Simulation summary

Boltzmann equation in PET-MAD, on a structure that the potential relaxed and DFT didn't run on CuAlO2 (space group R-3m), temperature: 300 finished: relative weight of the Wigner coherence term in κ_lat at room temperature (BTE with an ML interatomic potential) = 0.30 %, fraction of the scattering of heat-carrying phonons arising from four-phonon (4ph) processes at room temperature in a Boltzmann transport calculation with a machine learning interatomic potential (MLIP) = 9.4 %, Λ50 at room temperature (phonon BTE, MLIP) = 85.5 nm, MLIP lattice thermal conductivity in the a direction at room temperature from the phonon BTE = 51.00 W/m·K, MLIP-BTE κl ∥ b at room temperature = 51.00 W/m·K, phonon thermal conductivity along the c axis at room temperature from the BTE with an ML potential = 77.26 W/m·K; vs experimental value: thermal conductivity 3.5 W/(m K) (delafossite, 298 K, bulk material)
r2SCAN run on PdScTe (space group F-43m), (111) face finished: surface energy σ = 0.34 J/m2
HSE06 with spin-orbit coupling run on NH4PbF3 (space group R3c) finished: fraction of the CBM spin texture along a single axis (HSE06) = 50 %, HSE06 spin-splitting energy ΔE at the CBM = 274 meV, Eg (HSE06+SOC) = 4.44 eV, single-axis spin fraction at the valence band edge in HSE06 = 50 %, HSE06 spin-splitting energy ΔE at the VBM = 12 meV, linear spin-splitting coefficient at the valence band maximum (HSE06) = 0.24 eV Å
r2SCAN+rVV10 run on WSe2 (space group P-6m2) finished: shear modulus μ = 35 GPa, elastic modulus (E) = 86 GPa; vs experimental value: WSe2 (P63/mmc): Young's modulus 258.6 GPa (monolayer)
r2SCAN run on TaNb2VIr4Ge4 (space group I-42m) finished: shear modulus μ = 82 GPa, elastic modulus (E) = 218 GPa
r2SCAN+rVV10 run on HfGeSi (space group Cmcm) finished: volumetric mass density = 9.15 g/cm³, formation energy with respect to competing phases = 44 meV per atom, cohesive energy Ec = 5.73 eV atom⁻¹, total density of states (TDOS) at EF = 0.23 per eV per atom
an independent-particle absorption spectrum (r2SCAN+rVV10, shifted to HSE06's gap) run on SiTeSe (space group C2/m) finished: computed blueshift of the optical absorption onset from the electronic band gap = 0.66 eV, optical birefringence at 589 nm = 0.670, real refractive index (589 nm) = 2.82
r2SCAN run on Li5Pd4As (space group P4/m) finished: volumetric mass density = 6.46 g/cm³, cohesive energy Ec = 3.23 eV atom⁻¹, total density of states (TDOS) at EF = 0.236 per eV per atom
the try's gap plus its shift to 300 K, by r2SCAN's harmonic phonons, and in part a learned potential's expansion of a structure that it relaxed and DFT didn't run on double perovskite Sr2YBiO6 finished: band gap at room temperature using r2SCAN phonons = 2.03 eV
DD-r2SCANH with spin-orbit coupling run on CdGa4P4S (space group R3m) finished: computed Eg = 2.47 eV
r2SCAN run on Nb6NiIn (space group Pm-3) finished: enthalpy of formation = -0.01 eV atom⁻¹
G0W0 with the Bethe-Salpeter equation (from r2SCAN) run on 3C-AlN finished: lowest G₀W₀-BSE excitation energy at Q = 0 = 6.10 eV, computed excitonic binding energy entering the optical bandgap = 0.22 eV